HSE06 hybrid DFT predicts that Bi substituting for Mg in bridgmanite (MgSiO3) in Pnma (1 in 8) has an a of 4.977 Å, a unit-cell edge length b of 6.970 Å, a length of lattice vector c of 4.887 Å, an avg. dopant–NN distance (8 neighbors) of 2.450 Å and a lattice volume change on a per-atom basis of 4.855 %.

r2SCAN meta-GGA gives Pd_Cd in stannite-type CdCu2SnTe4 (1/4 substitution) an a of 6.207 Å, a length of lattice vector c of 12.34 Å, an avg. dopant–NN distance (4 neighbors) of 2.638 Å and a lattice volume change on a per-atom basis of -1.810 %.

r2SCAN meta-GGA gives AsGa2N in No. 160 an a of 3.594 Å, a length of lattice vector c of 17.99 Å, a theoretical density of 5.652 g/cm³, a mean NN distance of 2.095 Å and a separation of the closest pair of atoms of 1.951 Å.

r2SCAN meta-GGA predicts that Pd_Si in B20 ruthenium monosilicide (1/16 substitution) has an a of 4.717 Å, an avg. dopant–NN distance (13 neighbors) of 2.724 Å and a lattice volume change on a per-atom basis of 0.758 %.

r2SCAN meta-GGA predicts that C5MoNbW3 in No. 156 has an a of 2.935 Å and a length of lattice vector c of 14.22 Å.

r2SCAN+rVV10 gives MoNbTe8W2 in No. 25 an a of 3.586 Å, a unit-cell edge length b of 14.10 Å and a length of lattice vector c of 6.202 Å.

r2SCAN meta-GGA gives BGa4P5 in No. 119 an a of 3.705 Å and a length of lattice vector c of 26.79 Å.

GGA-PBEsol gives Ag3BiCa4 in No. 166 an a of 5.188 Å and a length of lattice vector c of 26.34 Å.

r2SCAN meta-GGA gives Al4Ni2RhRu in No. 123 an a of 4.147 Å and a length of lattice vector c of 5.836 Å.

r2SCAN meta-GGA gives Ti4Co5Cu in P4/mmm an a of 2.984 Å, a length of lattice vector c of 13.92 Å, a theoretical density of 7.364 g/cm³, a mean NN distance of 2.494 Å and a separation of the closest pair of atoms of 2.444 Å.

r2SCAN+D3(BJ) predicts that Cl_Se (site 4 of 4) in FSe2 in No. 1 (x_Cl = 4.17%) has an a of 4.823 Å, a unit-cell edge length b of 5.547 Å, a length of lattice vector c of 6.197 Å, an avg. dopant–NN distance (2 neighbors) of 2.704 Å and a lattice volume change on a per-atom basis of 1.197 %.

r2SCAN meta-GGA gives Pt2CuAl3 in P4/mmm an a of 3.110 Å, a length of lattice vector c of 8.654 Å, a theoretical density of 10.61 g/cm³, a mean NN distance of 2.621 Å and an average bond length from Cu to its 8 closest atoms of 2.602 Å.